With HISS + transition-state theory with a kT/h prefactor, we obtain for V_O near the m-HfO2(001)/a-SiO2 interface (1.5 Å into the monoclinic HfO2 from interface 1, total charge +1, reaction: H in the O vacancy → the vacancy + H on a nearby anion) (remark: one path at one site in one model; not checked against measurements) a log10 of the ZPE-corrected forward rate constant in s⁻¹ at 125 °C of -18.5, a log10 of the ZPE-corrected forward rate constant in s⁻¹ at 400 °C of -5.5, a log10(k_reverse [s⁻¹]) at 125 °C, incl. ZPE of 6.3 and a log10(k_reverse [s⁻¹]) at 400 °C, incl. ZPE of 9.2.
Calculations on an O atom (bonded to 3 In and 1 Ga; 3.12 Å from the defect) at interstitial H (charge -1; as a hydroxyl; nearest metals Ga at 2.5 Å, In at 2.6 Å, In at 2.7 Å, Ga at 2.8 Å and In at 3.1 Å) in amorphous In-Ga-Zn-O (In:Ga:Zn = 4:1:1) with r2SCAN (remark: not checked against measurements; a learned potential made the glass; metals trap two of the electrons, and in HSE06 such forms are almost never as stable as charge +1; includes a lasting rearrangement of the glass; without the cell's charged background, about 0.2 eV higher per unit of positive charge; with the core hole its sign may differ) yield an O 1s binding energy shift in the initial-state approximation, relative to the O mean in the pristine film of -0.22 eV and a change in the atom's initial-state O 1s binding energy on introducing the defect of -0.13 eV.
With r2SCAN ΔSCF on r2SCAN+rVV10 geometries, we obtain for an N atom (in C9H24HfN3; bonded to 2 C and Hf) of the adsorbed product of the step Hf(NEtMe)4 → Hf(NEtMe)3* + NEtMe* on β-Si3N4 (0001) surface without adsorbates (at a coverage of 0.67/nm²) (remark: its lab check passed, but had no case like this; the surface is metastable, as it has a lower form; the product may have lower forms) a N 1s core ionization energy (relative to the vacuum level of the surface with no adsorbate, calibrated using one experimental peak) of 404.52 eV, a N 1s chemical shift referenced to the substrate's own N 1s line of 1.89 eV, an initial-state N 1s chemical shift referenced to the substrate signal of 1.81 eV and a final-state term of ΔE_B(N 1s) relative to the substrate peak of 0.08 eV.
Calculations on MgO in the rock-salt structure with Be occupying 4 of the 16 Mg sites in the cell (one quasi-random cell, (111) film at +1% biaxial strain, space group P1, pseudocubic axes a ≤ b ≤ c, single domain at 0 K and fixed strain) with PBEsol (remark: the same calculation in r2SCAN+rVV10 missed its lab check; for one orientation of the dopants; r2SCAN+rVV10 misses the rise in permittivity seen in real (Be,Mg)O films) yield a smallest eigenvalue of the static dielectric tensor of 9.44, a principal static dielectric constant ε_2 (ε_1 ≤ ε_2 ≤ ε_3) of 9.90 and a largest principal component of the total (electronic + ionic) static dielectric tensor of 12.0.